Relaxed structures from a DFT study of Hg on Ga's site in GaP (F-43m)

They can include metastable forms and reference structures, such as a clean host or a free molecule. Learned potentials proposed many of the starting structures, and made any amorphous part.

A periodic cell (Ga127HgP128, charge -1), relaxed in HSE06:
256
Lattice="-10.9302 10.9302 10.9302 10.9302 -10.9302 10.9302 10.9302 10.9302 -10.9302" pbc="T T T"
Ga 10.93 8.198 -8.197
P 6.842 6.83 -6.82
P 12.296 6.831 -6.831
P 9.564 9.564 -6.831
Ga 5.468 5.463 -5.462
Ga 8.203 8.198 -5.459
Ga 13.656 8.198 -5.459
Ga 8.192 13.661 -5.47
P 6.832 4.097 -4.097
P 4.098 6.832 -4.099
P 9.567 6.829 -4.095
P 6.831 9.564 -4.098
P 6.807 15.005 -4.102
Ga 5.452 2.745 -2.728
Ga 16.408 2.746 -2.736
Ga 8.198 5.461 -2.73
Ga 13.662 5.462 -2.734
Ga 5.465 8.198 -2.732
Ga 10.93 8.198 -2.732
Ga 8.198 10.934 -2.734
Ga 5.452 13.65 -2.737
Ga 2.736 16.396 -2.734
P 1.366 1.366 -1.366
P 6.807 1.391 -1.363
P 17.76 1.365 -1.367
P 4.088 4.109 -1.365
P 9.563 4.096 -1.365
P 15.028 4.097 -1.367
P 1.363 6.834 -1.364
P 6.831 6.831 -1.366
P 12.293 6.829 -1.369
P 4.098 9.563 -1.365
P 9.567 9.567 -1.369
P 1.365 12.296 -1.365
P 6.832 12.298 -1.367
P 4.1 15.03 -1.367
P 1.368 17.764 -1.369
Ga 5.463 0.005 0.005
Ga 10.905 0.014 0.014
Ga 2.729 2.736 0.002
Ga 8.192 2.734 0.006
Ga 13.656 2.725 -0.006
Ga 19.126 2.729 -0.003
Ga -0.002 5.466 0.004
Ga 5.461 5.468 0.002
Ga 10.928 5.462 0
Ga 16.391 5.463 -0.003
Ga 2.731 8.2 0.004
Ga 8.203 8.198 -0.006
Ga 13.656 8.198 -0.006
Ga 0.001 10.93 0.004
Ga 5.468 10.932 -0.003
Ga 2.734 13.666 -0.003
P 1.366 -1.367 1.366
P 6.807 -1.363 1.39
P 17.76 -1.368 1.366
P 4.093 1.37 1.37
P 9.56 1.39 1.391
P 15.025 1.363 1.364
P 20.493 1.356 1.356
P 1.364 4.099 1.368
P 6.827 4.104 1.371
P 12.295 4.097 1.366
P 17.757 4.095 1.361
P -1.367 6.831 1.37
P 4.098 6.833 1.368
P 9.564 6.831 1.366
P 15.018 6.83 1.356
P 1.366 9.565 1.37
P 6.842 9.565 1.356
P -1.365 12.296 1.368
P 4.102 12.301 1.361
P 1.367 15.04 1.356
P -1.367 17.762 1.366
Ga 5.452 -2.728 2.746
Ga 16.408 -2.737 2.746
Ga 2.729 0.002 2.736
Ga 8.192 0.005 2.735
Ga 13.655 -0.007 2.725
Ga 19.126 -0.003 2.73
Ga -0.005 2.72 2.72
Ga 5.46 2.737 2.738
Ga 10.925 2.745 2.746
Ga 16.39 2.728 2.729
Ga 2.725 5.472 2.741
Ga 8.195 5.468 2.737
Ga 13.659 5.463 2.73
Ga -0.001 8.198 2.743
Ga 5.478 8.202 2.72
Ga 10.93 8.198 2.733
Ga -2.726 10.923 2.741
Ga 2.737 10.936 2.731
Ga 8.201 10.932 2.729
Ga 0.004 13.676 2.72
Ga 5.47 13.668 2.728
Ga -2.73 16.393 2.736
Ga 2.734 16.399 2.729
P 6.832 -4.097 4.097
P 4.088 -1.365 4.11
P 9.563 -1.366 4.096
P 15.028 -1.368 4.098
P 1.365 1.368 4.1
P 6.827 1.37 4.105
P 12.295 1.365 4.098
P 17.757 1.361 4.095
P -1.37 4.075 4.075
P 4.095 4.102 4.103
P 9.562 4.109 4.11
P 15.023 4.095 4.095
P 1.364 6.833 4.108
P 6.829 6.833 4.1
P 12.296 6.832 4.1
P -1.365 9.562 4.108
P 4.123 9.568 4.075
P 9.563 9.563 4.1
P -4.096 12.293 4.103
P 1.369 12.321 4.075
P 6.837 12.301 4.095
P -1.365 15.027 4.1
P 4.102 15.035 4.095
Ga 5.468 -5.462 5.463
Ga 8.198 -2.731 5.462
Ga 13.662 -2.735 5.462
Ga -0.002 0.004 5.466
Ga 5.461 0.002 5.469
Ga 10.928 -0.001 5.462
Ga 16.391 -0.003 5.463
Ga 2.725 2.741 5.473
Ga 8.195 2.736 5.469
Ga 13.659 2.729 5.464
Ga -0.026 5.451 5.452
Ga 5.457 5.472 5.473
Ga 10.93 5.471 5.472
Ga 16.393 5.46 5.46
Ga -2.747 8.172 5.452
Ga 2.746 8.223 5.452
Ga 8.193 8.199 5.466
Ga -5.458 10.923 5.473
Ga 0.025 10.944 5.451
Ga 5.467 10.936 5.46
Ga 10.93 10.924 5.472
Ga -2.726 13.655 5.472
Ga 2.737 13.665 5.46
Ga 0.001 16.392 5.466
P 6.842 -6.821 6.83
P 12.296 -6.831 6.831
P 4.098 -4.099 6.832
P 9.567 -4.096 6.829
P 1.363 -1.364 6.835
P 6.832 -1.367 6.831
P 12.293 -1.37 6.829
P -1.367 1.37 6.831
P 4.098 1.368 6.833
P 9.564 1.366 6.831
P 15.018 1.356 6.831
P 1.364 4.108 6.833
P 6.829 4.1 6.833
P 12.297 4.099 6.832
P -6.828 6.831 6.831
P -1.44 6.758 6.757
P 4.09 6.833 6.833
P 9.561 6.834 6.835
P -4.09 9.562 6.833
P 1.441 9.639 6.757
P 6.828 9.564 6.831
P -6.83 12.296 6.833
P -1.365 12.288 6.833
P 4.123 12.321 6.828
P 1.367 15.026 6.831
Ga 10.93 -8.198 8.198
Ga 8.203 -5.459 8.198
Ga 13.656 -5.459 8.198
Ga 5.465 -2.733 8.198
Ga 10.93 -2.733 8.198
Ga 2.732 0.004 8.2
Ga 8.203 -0.006 8.198
Ga 13.656 -0.006 8.198
Ga 0 2.743 8.198
Ga 5.478 2.72 8.202
Ga 10.93 2.732 8.198
Ga -2.746 5.452 8.172
Ga 2.746 5.452 8.224
Ga 8.194 5.466 8.2
Ga -5.455 8.198 8.198
Hg -0.001 8.199 8.197
Ga 5.455 8.198 8.198
Ga 10.93 8.197 8.198
Ga -8.194 10.929 8.2
Ga -2.747 10.944 8.223
Ga 2.746 10.944 8.174
Ga 8.194 10.929 8.196
Ga 0 13.653 8.198
P 9.564 -6.831 9.565
P 6.831 -4.099 9.565
P 4.098 -1.366 9.564
P 9.566 -1.37 9.567
P 1.367 1.37 9.565
P 6.841 1.356 9.566
P -1.365 4.108 9.562
P 4.123 4.075 9.568
P 9.563 4.099 9.564
P -4.09 6.833 9.562
P 1.439 6.758 9.638
P 6.827 6.83 9.565
P -6.828 9.564 9.565
P -1.441 9.639 9.638
P 4.09 9.562 9.563
P 9.561 9.561 9.562
P 1.364 12.288 9.563
Ga 8.198 -2.734 10.934
Ga 0.002 0.004 10.93
Ga 5.468 -0.003 10.933
Ga -2.726 2.741 10.923
Ga 2.738 2.731 10.936
Ga 8.2 2.729 10.933
Ga -5.457 5.473 10.923
Ga 0.025 5.452 10.944
Ga 5.466 5.46 10.936
Ga 10.93 5.471 10.925
Ga -8.194 8.199 10.93
Ga -2.746 8.223 10.944
Ga 2.746 8.172 10.944
Ga 8.193 8.195 10.93
Ga 5.457 10.923 10.924
Ga 10.93 10.924 10.925
P 1.365 -1.366 12.297
P 6.832 -1.368 12.298
P -1.365 1.368 12.296
P 4.102 1.361 12.301
P -4.096 4.103 12.293
P 1.369 4.075 12.321
P 6.836 4.095 12.301
P -6.83 6.833 12.296
P -1.365 6.833 12.288
P 4.123 6.828 12.321
P 1.364 9.562 12.288
Ga 8.192 -5.471 13.661
Ga 5.452 -2.737 13.65
Ga 2.734 -0.003 13.667
Ga 0.004 2.72 13.676
Ga 5.469 2.728 13.668
Ga -2.726 5.472 13.655
Ga 2.737 5.46 13.665
Ga 0 8.198 13.653
P 6.807 -4.102 15.005
P 4.1 -1.368 15.03
P 1.367 1.356 15.04
P -1.365 4.1 15.027
P 4.102 4.095 15.035
P 1.366 6.831 15.026
Ga 2.736 -2.735 16.396
Ga -2.729 2.736 16.393
Ga 2.734 2.729 16.399
Ga 0.002 5.466 16.392
P 1.368 -1.369 17.765
P -1.367 1.366 17.762

A periodic cell (Ga127HgP128, charge -1), relaxed in DD-r2SCAN (10.7% exact exchange):
256
Lattice="-10.8878 10.8878 10.8878 10.8878 -10.8878 10.8878 10.8878 10.8878 -10.8878" pbc="T T T"
Ga 10.887 8.166 -8.166
P 6.815 6.804 -6.794
P 12.248 6.804 -6.804
P 9.527 9.527 -6.804
Ga 5.447 5.442 -5.44
Ga 8.172 8.166 -5.438
Ga 13.603 8.166 -5.437
Ga 8.16 13.608 -5.449
P 6.805 4.081 -4.081
P 4.082 6.805 -4.083
P 9.529 6.803 -4.08
P 6.805 9.527 -4.082
P 6.78 14.946 -4.086
Ga 5.43 2.735 -2.717
Ga 16.344 2.735 -2.726
Ga 8.166 5.44 -2.72
Ga 13.609 5.44 -2.724
Ga 5.443 8.166 -2.722
Ga 10.887 8.166 -2.722
Ga 8.166 10.892 -2.724
Ga 5.43 13.597 -2.726
Ga 2.725 16.332 -2.724
P 1.361 1.361 -1.361
P 6.78 1.385 -1.357
P 17.69 1.36 -1.362
P 4.072 4.094 -1.359
P 9.526 4.079 -1.36
P 14.969 4.081 -1.362
P 1.357 6.808 -1.358
P 6.805 6.804 -1.361
P 12.245 6.803 -1.364
P 4.082 9.526 -1.36
P 9.529 9.529 -1.364
P 1.36 12.248 -1.36
P 6.805 12.251 -1.362
P 4.084 14.972 -1.362
P 1.363 17.696 -1.364
Ga 5.441 0.005 0.006
Ga 10.862 0.014 0.014
Ga 2.718 2.726 0.002
Ga 8.16 2.724 0.006
Ga 13.602 2.714 -0.007
Ga 19.051 2.718 -0.003
Ga -0.002 5.445 0.004
Ga 5.44 5.447 0.002
Ga 10.885 5.44 0
Ga 16.328 5.442 -0.003
Ga 2.721 8.168 0.004
Ga 8.172 8.166 -0.006
Ga 13.603 8.166 -0.006
Ga 0.001 10.887 0.004
Ga 5.447 10.89 -0.003
Ga 2.724 13.613 -0.003
P 1.361 -1.361 1.361
P 6.78 -1.358 1.386
P 17.69 -1.362 1.36
P 4.077 1.365 1.365
P 9.523 1.385 1.386
P 14.967 1.357 1.358
P 20.413 1.35 1.35
P 1.359 4.084 1.363
P 6.8 4.088 1.365
P 12.247 4.081 1.36
P 17.688 4.079 1.356
P -1.362 6.804 1.365
P 4.082 6.806 1.363
P 9.527 6.804 1.361
P 14.96 6.804 1.35
P 1.361 9.527 1.365
P 6.815 9.528 1.351
P -1.36 12.248 1.363
P 4.086 12.253 1.356
P 1.362 14.981 1.351
P -1.362 17.693 1.361
Ga 5.43 -2.718 2.735
Ga 16.344 -2.726 2.735
Ga 2.718 0.002 2.726
Ga 8.16 0.005 2.724
Ga 13.602 -0.007 2.714
Ga 19.051 -0.003 2.719
Ga -0.005 2.709 2.709
Ga 5.439 2.727 2.727
Ga 10.883 2.735 2.735
Ga 16.327 2.717 2.718
Ga 8.163 5.447 2.726
Ga 13.606 5.442 2.719
Ga 2.714 5.451 2.73
Ga -0.001 8.166 2.732
Ga 5.457 8.17 2.709
Ga 10.887 8.166 2.722
Ga -2.715 10.881 2.73
Ga 2.727 10.893 2.72
Ga 8.169 10.89 2.719
Ga 0.004 13.623 2.709
Ga 5.448 13.614 2.718
Ga -2.719 16.33 2.726
Ga 2.724 16.335 2.719
P 6.805 -4.082 4.081
P 4.072 -1.36 4.094
P 9.526 -1.361 4.08
P 14.969 -1.362 4.081
P 1.359 1.363 4.084
P 6.8 1.365 4.089
P 12.247 1.36 4.081
P 17.688 1.355 4.079
P -1.365 4.058 4.059
P 4.079 4.086 4.087
P 9.525 4.094 4.094
P 14.965 4.079 4.079
P 1.359 6.807 4.092
P 6.803 6.806 4.084
P 12.249 6.805 4.084
P -1.36 9.525 4.092
P 4.107 9.53 4.059
P 9.526 9.526 4.084
P -4.08 12.245 4.087
P 1.364 12.273 4.059
P 6.81 12.253 4.079
P -1.36 14.969 4.084
P 4.086 14.976 4.079
Ga 5.447 -5.441 5.442
Ga 8.166 -2.72 5.44
Ga 13.609 -2.724 5.44
Ga -0.002 0.004 5.445
Ga 5.44 0.002 5.447
Ga 10.885 -0.001 5.44
Ga 16.328 -0.003 5.442
Ga 8.163 2.726 5.447
Ga 13.606 2.718 5.442
Ga -0.025 5.43 5.43
Ga 16.329 5.439 5.439
Ga -2.737 8.141 5.43
Ga 2.735 8.191 5.43
Ga 8.162 8.168 5.445
Ga 0.024 10.902 5.43
Ga 5.445 10.893 5.439
Ga 2.727 13.612 5.439
Ga 0.001 16.328 5.445
Ga 2.714 2.73 5.451
Ga 5.435 5.451 5.451
Ga 10.887 5.45 5.45
Ga -5.436 10.881 5.451
Ga 10.887 10.882 5.45
Ga -2.715 13.602 5.451
P -1.437 6.729 6.729
P 1.436 9.603 6.73
P 6.815 -6.794 6.804
P 12.248 -6.805 6.805
P 4.082 -4.084 6.806
P 9.529 -4.08 6.803
P 1.357 -1.359 6.808
P 6.805 -1.361 6.805
P 12.245 -1.364 6.803
P -1.362 1.364 6.805
P 4.082 1.363 6.807
P 9.527 1.361 6.805
P 14.96 1.35 6.804
P 1.359 4.092 6.807
P 6.803 4.084 6.807
P 12.249 4.083 6.806
P -6.802 6.804 6.805
P 4.073 6.807 6.807
P 9.524 6.808 6.808
P -4.074 9.525 6.807
P 6.801 9.527 6.805
P -6.804 12.248 6.807
P -1.36 12.24 6.807
P 4.107 12.273 6.802
P 1.361 14.967 6.805
Ga -2.737 5.43 8.141
Ga 2.736 10.902 8.141
Ga 10.887 -8.166 8.166
Ga 8.172 -5.438 8.166
Ga 13.603 -5.438 8.166
Ga 5.443 -2.722 8.166
Ga 10.887 -2.722 8.166
Ga 2.721 0.004 8.168
Ga 8.172 -0.006 8.166
Ga 13.603 -0.006 8.166
Ga -0.001 2.732 8.166
Ga 5.456 2.709 8.17
Ga 10.887 2.722 8.166
Ga 2.735 5.43 8.191
Ga 8.162 5.445 8.168
Ga -5.434 8.166 8.166
Hg -0.001 8.166 8.166
Ga 5.433 8.166 8.166
Ga 10.887 8.166 8.166
Ga -8.163 10.887 8.168
Ga -2.737 10.902 8.191
Ga 8.162 10.887 8.164
Ga -0.001 13.6 8.166
P 9.527 -6.805 9.528
P 6.805 -4.083 9.528
P 4.082 -1.361 9.527
P 9.529 -1.364 9.529
P 1.361 1.364 9.528
P 6.815 1.35 9.528
P -1.36 4.092 9.525
P 4.107 4.058 9.531
P 9.526 4.083 9.527
P -4.074 6.807 9.525
P 6.801 6.804 9.528
P -6.802 9.527 9.528
P 4.073 9.525 9.525
P 9.524 9.524 9.524
P 1.359 12.24 9.525
P 1.436 6.729 9.603
P -1.437 9.602 9.603
Ga 8.166 -2.724 10.892
Ga 0.001 0.004 10.887
Ga 5.447 -0.003 10.89
Ga -2.715 2.73 10.881
Ga 2.727 2.72 10.893
Ga 8.169 2.718 10.89
Ga 0.024 5.43 10.902
Ga 5.445 5.439 10.893
Ga -5.436 5.451 10.881
Ga 10.887 5.45 10.882
Ga 2.735 8.141 10.902
Ga -8.163 8.168 10.887
Ga -2.737 8.191 10.902
Ga 8.162 8.164 10.887
Ga 5.435 10.881 10.881
Ga 10.887 10.882 10.882
P 1.36 -1.36 12.249
P -1.36 1.363 12.248
P -4.08 4.086 12.246
P -6.804 6.806 12.248
P -1.36 6.807 12.24
P 1.359 9.525 12.24
P 6.805 -1.362 12.251
P 4.086 1.355 12.253
P 1.364 4.058 12.274
P 6.81 4.079 12.253
P 4.107 6.801 12.274
Ga 8.16 -5.449 13.608
Ga 5.43 -2.726 13.597
Ga 2.724 -0.003 13.614
Ga 0.004 2.709 13.623
Ga 5.448 2.717 13.615
Ga 2.727 5.439 13.612
Ga -2.715 5.451 13.602
Ga -0.001 8.166 13.6
P 6.78 -4.086 14.947
P 4.084 -1.362 14.972
P 1.362 1.35 14.982
P -1.36 4.084 14.969
P 4.086 4.079 14.977
P 1.361 6.804 14.968
Ga 2.725 -2.724 16.333
Ga -2.719 2.726 16.33
Ga 2.724 2.718 16.335
Ga 0.001 5.445 16.328
P 1.363 -1.364 17.696
P -1.362 1.361 17.693

A periodic cell (Ga127HgP128, net moment 1 μB), relaxed in r2SCAN:
256
Lattice="-10.9039 10.9039 10.9039 10.9039 -10.9039 10.9039 10.9039 10.9039 -10.9039" pbc="T T T"
Ga 10.896 8.17 -8.169
P 6.815 6.817 -6.817
P 12.268 6.801 -6.8
P 9.535 9.545 -6.815
P 6.784 12.272 -6.784
Ga 5.453 5.455 -5.454
Ga 8.176 8.181 -5.453
Ga 10.898 5.444 -5.443
Ga 5.433 10.906 -5.434
P 6.82 4.093 -4.093
P 12.267 4.084 -4.083
P 4.092 6.82 -4.092
P 9.54 6.816 -4.088
P 6.812 9.543 -4.087
P 4.076 12.268 -4.076
Ga 5.455 2.732 -2.731
Ga 10.9 2.722 -2.722
Ga 16.36 2.72 -2.72
Ga 2.731 5.457 -2.729
Ga 8.179 5.454 -2.725
Ga 13.628 5.45 -2.723
Ga 5.453 8.18 -2.725
Ga 10.903 8.178 -2.726
Ga 2.719 10.903 -2.718
Ga 8.177 10.905 -2.727
Ga 5.448 13.63 -2.724
P 1.463 1.431 -1.431
P 6.813 1.365 -1.364
P 12.267 1.362 -1.361
P 17.728 1.356 -1.356
P 4.118 4.118 -1.367
P 9.54 4.089 -1.362
P 14.994 4.087 -1.361
P 1.363 6.813 -1.363
P 6.826 6.827 -1.363
P 12.266 6.815 -1.362
P 4.087 9.541 -1.361
P 9.543 9.544 -1.364
P 1.359 12.268 -1.359
P 6.814 12.266 -1.362
P 4.087 14.993 -1.362
Ga 5.447 0.002 -0.001
Ga 10.902 0 0
Ga 16.357 -0.002 0.003
Hg 21.776 0.028 -0.029
Ga 8.175 2.726 0
Ga 13.629 2.725 0.002
Ga 19.068 2.737 0.021
Ga 2.749 2.755 -0.019
Ga 0.001 5.448 0.003
Ga 5.468 5.469 -0.001
Ga 10.902 5.451 0.002
Ga 2.725 8.176 0
Ga 8.184 8.184 0.001
Ga -0.001 10.904 0.001
Ga 5.451 10.903 0
Ga 2.725 13.631 0.001
P 1.442 -1.439 1.441
P 6.814 -1.362 1.363
P 12.268 -1.361 1.362
P 17.722 -1.363 1.364
P 4.089 1.368 1.36
P 9.539 1.36 1.36
P 14.993 1.363 1.364
P 1.362 4.083 1.364
P 6.815 4.09 1.362
P 12.266 4.088 1.363
P -1.365 6.813 1.364
P 4.088 6.815 1.363
P 9.541 6.816 1.364
P 1.36 9.539 1.361
P 6.814 9.541 1.364
P -1.361 12.268 1.36
P 4.088 12.266 1.364
P 1.361 14.993 1.363
P -1.434 1.432 1.463
Ga 5.452 -2.725 2.725
Ga 10.903 -2.722 2.723
Ga 16.356 -2.722 2.723
Ga 2.736 0.006 2.737
Ga 8.176 -0.001 2.727
Ga 13.63 0.001 2.727
Ga 5.45 2.727 2.724
Ga 10.903 2.719 2.721
Ga 16.349 2.73 2.733
Ga 2.721 5.449 2.723
Ga 8.177 5.45 2.724
Ga -2.731 5.457 2.733
Ga 13.626 5.454 2.727
Ga -0.002 8.176 2.727
Ga 5.449 8.177 2.724
Ga 10.902 8.178 2.728
Ga -2.72 10.903 2.72
Ga 2.72 10.904 2.722
Ga 8.177 10.902 2.727
Ga -0.001 13.631 2.726
Ga 5.452 13.628 2.726
Ga 2.724 16.355 2.725
Ga 19.05 0.021 2.751
Ga -0.022 2.754 2.75
P 6.817 -4.091 4.092
P 12.267 -4.083 4.083
P 4.104 -1.365 4.106
P 9.541 -1.363 4.09
P 14.991 -1.362 4.09
P 1.359 1.368 4.089
P 6.815 1.362 4.089
P 12.266 1.362 4.089
P -1.369 4.117 4.119
P 4.086 4.088 4.088
P 9.539 4.077 4.078
P 14.986 4.093 4.094
P -4.094 6.82 4.093
P 1.361 6.814 4.089
P 6.81 6.811 4.084
P 12.265 6.815 4.09
P -1.363 9.54 4.089
P 4.08 9.539 4.082
P 9.539 9.54 4.091
P -4.078 12.268 4.077
P 1.362 12.266 4.089
P 6.815 12.265 4.092
P -1.364 14.993 4.088
P 4.09 14.99 4.092
Ga 10.905 -5.443 5.443
Ga -0.003 0.002 5.448
Ga 5.448 5.45 5.45
Ga 10.901 5.436 5.436
Ga 8.173 8.172 5.447
Ga -5.436 10.906 5.435
Ga 5.44 10.902 5.442
Ga 5.452 -5.453 5.454
Ga 2.724 -2.724 5.454
Ga 8.179 -2.726 5.454
Ga 13.629 -2.723 5.451
Ga 5.46 0.004 5.462
Ga 10.904 0 5.453
Ga -2.733 2.732 5.457
Ga 2.722 2.726 5.451
Ga 8.177 2.724 5.451
Ga 13.626 2.726 5.455
Ga -5.456 5.455 5.454
Ga -0.003 5.469 5.469
Ga -2.726 8.18 5.455
Ga 2.722 8.177 5.45
Ga -0.001 10.903 5.453
Ga -2.725 13.63 5.45
Ga 2.724 13.628 5.454
P 6.818 -6.82 6.82
P 12.273 -6.799 6.799
P 4.09 -4.091 6.818
P 9.541 -4.092 6.818
P 1.361 -1.362 6.815
P 6.82 -1.365 6.822
P 12.265 -1.364 6.816
P -1.366 1.364 6.814
P 4.087 1.362 6.816
P 9.54 1.363 6.816
P -4.094 4.093 6.822
P 1.36 4.09 6.816
P 6.81 4.083 6.812
P 12.264 4.088 6.814
P -6.818 6.817 6.817
P -1.365 6.827 6.827
P 4.082 6.811 6.812
P 9.535 6.786 6.787
P -4.089 9.542 6.814
P 1.362 9.541 6.816
P 6.795 9.533 6.797
P -6.786 12.271 6.786
P -1.364 12.266 6.815
P 4.09 12.265 6.817
P 9.546 12.26 6.827
Ga 10.882 8.155 8.149
Ga 10.922 -8.168 8.168
Ga 8.182 -5.458 8.184
Ga 5.453 -2.725 8.181
Ga 10.904 -2.727 8.179
Ga 2.725 -0.001 8.178
Ga 8.181 0.002 8.183
Ga -0.002 2.726 8.176
Ga 5.449 2.724 8.179
Ga 10.902 2.728 8.179
Ga 2.722 5.449 8.179
Ga 8.171 5.448 8.173
Ga -2.727 5.454 8.18
Ga 13.626 5.454 8.178
Ga -5.454 8.181 8.178
Ga 0 8.184 8.185
Ga 5.445 8.172 8.174
Ga -2.729 10.905 8.178
Ga 2.725 10.902 8.179
Ga 8.163 10.883 8.166
P 9.546 -6.827 9.548
P 6.815 -4.092 9.543
P 4.088 -1.363 9.542
P 9.541 -1.365 9.543
P 1.359 1.36 9.54
P 6.814 1.363 9.542
P -1.364 4.089 9.542
P 4.076 4.077 9.54
P 9.538 4.09 9.54
P -4.089 6.816 9.542
P 1.362 6.815 9.542
P 6.784 6.785 9.537
P 12.262 6.816 9.537
P 9.47 9.443 9.472
P -6.815 9.544 9.536
P -1.365 9.544 9.544
P 4.089 9.54 9.541
Ga 5.44 -5.442 10.906
Ga 2.721 -2.722 10.905
Ga 8.178 -2.727 10.906
Ga -0.001 0 10.904
Ga 5.452 0 10.905
Ga -2.723 2.722 10.902
Ga 2.719 2.719 10.905
Ga 8.177 2.728 10.904
Ga -5.444 5.443 10.9
Ga 5.434 5.435 10.902
Ga 0 5.451 10.904
Ga 10.901 5.457 10.902
Ga -8.169 8.169 10.898
Ga -2.728 8.178 10.905
Ga 2.726 8.177 10.904
Ga 8.147 8.155 10.883
P 6.796 -6.798 12.275
P 4.081 -4.082 12.269
P 1.36 -1.361 12.269
P 6.815 -1.364 12.267
P -1.363 1.362 12.269
P 4.087 1.362 12.268
P -4.084 4.083 12.269
P 1.361 4.088 12.268
P 6.812 4.088 12.266
P -6.8 6.8 12.27
P -1.363 6.815 12.268
P 4.088 6.815 12.267
P 9.535 6.816 12.263
Ga 5.449 -2.723 13.631
Ga 2.725 0.001 13.632
Ga 0.001 2.725 13.631
Ga 5.453 2.726 13.628
Ga -2.725 5.45 13.63
Ga 2.725 5.454 13.628
Ga 8.176 5.454 13.627
P 4.088 -1.362 14.993
P 1.363 1.363 14.995
P -1.363 4.087 14.996
P 4.092 4.092 14.988
Ga 2.721 -2.722 16.359
Ga 0.001 -0.002 16.359
Ga -2.722 2.72 16.362
Ga 2.731 2.729 16.351
P 1.362 -1.363 17.725
Ga 2.749 0.02 19.053
